monoclinic La5Hg2(011) slab in #15 by DFT (r2SCAN) -> surface energy 0.84 J/m2
Tl2HfTe3 in P21/m, (10-2) surface by DFT (r2SCAN) -> surface energy 0.14 J/m2
YCuAs2 in P4/nmm, (112) surface by DFT (r2SCAN) -> surface energy 0.98 J/m2
tetragonal Zr2Zn(116) slab in #139 by r2SCAN+rVV10 -> surface energy 2.00 J/m2
monoclinic NaSbI4(100) slab in #12 by r2SCAN+rVV10 -> surface energy 0.09 J/m2
orthorhombic Sc3ZrN4(201) slab in #65 by DFT (r2SCAN) -> surface energy 1.44 J/m2
Fe2Ni8Ge in C2/m, (51-1) surface by DFT (r2SCAN) -> surface energy 1.96 J/m2
monoclinic Ni4GeSi3(001) slab in #11, spin-restricted by DFT (r2SCAN) -> surface energy 1.65 J/m2
hexagonal close-packed Pd(20-21) slab by DFT (r2SCAN) -> surface energy 1.64 J/m2 [experiment: Pd (fcc, Fm-3m): mean surface energy 2.1 J/m²]
tetragonal Li2HgBi(112) slab in #139 by r2SCAN+rVV10 -> surface energy 0.53 J/m2
rhombohedral Ti3Nb3Sn2(10-11) slab in #155 by DFT (r2SCAN) -> surface energy 1.74 J/m2
Hg2SeS in P-4m2, (110) surface by DFT-LDA -> surface energy 0.29 J/m2
monoclinic Ca3ZnO4(31-3) slab in #8 by DFT (r2SCAN) -> surface energy 0.81 J/m2
tetragonal CaCdZn2Se4(103) slab in #82 by r2SCAN+rVV10 -> surface energy 0.57 J/m2
trigonal CaMg2F6(11-22) slab in #162 by DFT (r2SCAN) -> surface energy 0.72 J/m2
monoclinic Cu2MgSiTeSe3(001) slab in #8 by DFT (r2SCAN) -> surface energy 0.31 J/m2
tetragonal Y2Zr3Si4(112) slab in #92 by DFT (r2SCAN) -> surface energy 1.90 J/m2
KInAl2Te4 in I422, (310) surface by DFT (r2SCAN) -> surface energy 0.23 J/m2
HgBeS2 in I-42d, (110) surface by r2SCAN+rVV10 -> surface energy 0.57 J/m2
Ba4CuGa3 in Pmm2, (001) surface by r2SCAN+rVV10 -> surface energy 0.44 J/m2
NaCd3 in Fm-3m, (001) surface by r2SCAN+rVV10 -> surface energy 0.59 J/m2
rhombohedral MoSeS(01-18) slab in #160 by r2SCAN+D4 (remark: may be polar) -> surface energy 0.88 J/m2
tetragonal Fe3Co4Ge(112) slab in #123 by DFT (r2SCAN) -> surface energy 2.34 J/m2
MoCr3 in Cmcm, (110) surface, no spin by DFT-LDA -> surface energy 3.45 J/m2
rhombohedral CdInAsS(10-14) slab in #160 by r2SCAN+rVV10 -> surface energy 0.79 J/m2
Co4Ru3 in I4/mmm, (103) surface by DFT (r2SCAN) -> surface energy 2.50 J/m2
hexagonal ScMn6Ge6(20-21) slab in #191 by DFT (r2SCAN) -> surface energy 1.51 J/m2
marcasite-type RuTe2(001) slab by DFT (r2SCAN) -> surface energy 1.05 J/m2
cubic Cu7Zn9(211) slab in #221 by DFT (r2SCAN) -> surface energy 1.39 J/m2
cubic Al4SbP3(100) slab in #215 by DFT (r2SCAN) -> surface energy 1.15 J/m2
trigonal KHf3Te6(0001) slab in #164 by DFT (r2SCAN) -> surface energy 0.05 J/m2
tetragonal PtSe(102) slab in #131 by DFT (r2SCAN) (remark: may be polar) -> surface energy 0.85 J/m2